Calculated properties

r²SCAN-D4//ωB97X-D3(BJ) run on the gas-phase dissociative electron attachment e⁻ + TiF2(NH2) → TiF(NH2) + F⁻ (remark: not checked against measurements) finished: thermodynamic energy threshold E_thr at 0 K = 3.31 eV
CCSD(T)//ωB97X-D3(BJ) run on the gas-phase dissociative electron attachment e⁻ + Hf(NH2)(NMe2) → Hf(NH2) + NMe2⁻ (remark: not checked against measurements) finished: thermodynamic energy threshold E_thr at 0 K = 3.53 eV
r²SCAN-D4//ωB97X-D3(BJ) run on the gas-phase dissociative ionization e⁻ + InMeBr → InMe⁺ + Br + 2 e⁻ (remark: not checked against measurements) finished: thermodynamic energy threshold E_thr at 0 K = 9.77 eV
PBE0-D3(BJ)//ωB97X-D3(BJ) run on gas-phase ion-pair formation e⁻ + GaMe(dmae) → GaMe⁺ + dmae⁻ + e⁻, dmae: 2-dimethylaminoethoxo (remark: not checked against measurements) finished: thermodynamic energy threshold E_thr at 0 K = 8.85 eV
B2GP-PLYP-D3(BJ)//ωB97X-D3(BJ) run on the gas-phase dissociative electron attachment e⁻ + W(CO)5 → W(CO)4⁻ + CO (remark: not checked against measurements) finished: thermodynamic energy threshold E_thr at 0 K = 0.01 eV
CCSD(T)//ωB97X-D3(BJ) run on dissociative electron ionisation of an isolated LaOCl molecule into LaO⁺, atomic chlorine and 2 outgoing electrons (remark: not checked against measurements) finished: thermodynamic energy threshold E_thr at 0 K = 10.03 eV
CCSD(T)//ωB97X-D3(BJ) run on the gas-phase dissociative ionization e⁻ + IrCl(PF3) → IrCl + PF3⁺ + 2 e⁻ (remark: not checked against measurements) finished: thermodynamic energy threshold E_thr at 0 K = 13.77 eV
CCSD(T)//ωB97X-D3(BJ) run on process e⁻ + GaCl2(NH3) → GaCl(NH3)⁻ + Cl (DEA, gas phase, product anion as loosely associated fragments) (remark: not checked against measurements) finished: thermodynamic energy threshold E_thr at 0 K = 2.52 eV
r²SCAN-D4//ωB97X-D3(BJ) run on the gas-phase dissociative electron attachment e⁻ + SiHF2Br → SiHFBr⁻ + F (remark: not checked against measurements) finished: thermodynamic energy threshold E_thr at 0 K = 4.59 eV
PBE0-D3(BJ)//ωB97X-D3(BJ) run on F⁻ + Mo(SiH3)F4⁺ (rearranged) ion-pair channel of gas-phase Mo(SiH3)F5 under electron impact (remark: not checked against measurements) finished: thermodynamic energy threshold E_thr at 0 K = 7.75 eV
PBE0-D3(BJ)//ωB97X-D3(BJ) run on gas-phase dissociative ionization e⁻ + AlMe2(iPr) → AlMe2 + iPr⁺ + 2 e⁻ (remark: not checked against measurements) finished: thermodynamic energy threshold E_thr at 0 K = 10.23 eV
B2GP-PLYP-D3(BJ)//ωB97X-D3(BJ) run on gas-phase dissociative electron attachment e⁻ + Al(OMe) → Al⁻ + OCH3 (remark: not checked against measurements) finished: thermodynamic energy threshold E_thr at 0 K = 4.75 eV
B2GP-PLYP-D3(BJ)//ωB97X-D3(BJ) run on gas-phase dissociative electron attachment e⁻ + TiF4(NCMe) → TiF3(NCMe)⁻ + F, NCMe: acetonitrile (remark: not checked against measurements; a ground state's spin is unsure) finished: thermodynamic energy threshold E_thr at 0 K = 4.61 eV
r²SCAN-D4//ωB97X-D3(BJ) run on gas-phase dissociative ionization e⁻ + MoCpH(CO)2 → MoCp(CO)2 + H⁺ + 2 e⁻ (remark: not checked against measurements; a ground state's spin is unsure) finished: thermodynamic energy threshold E_thr at 0 K = 16.28 eV
B2GP-PLYP-D3(BJ)//ωB97X-D3(BJ) run on W(CO)2⁺ + CO + 2e⁻ channel in electron ionization of gas-phase W(CO)3 (remark: not checked against measurements; a ground state's spin is unsure) finished: thermodynamic energy threshold E_thr at 0 K = 10.51 eV
B2GP-PLYP-D3(BJ)//ωB97X-D3(BJ) run on the gas-phase dissociative electron attachment e⁻ + SnCl(OH)2 → SnCl(OH) + OH⁻ (remark: not checked against measurements) finished: thermodynamic energy threshold E_thr at 0 K = -0.05 eV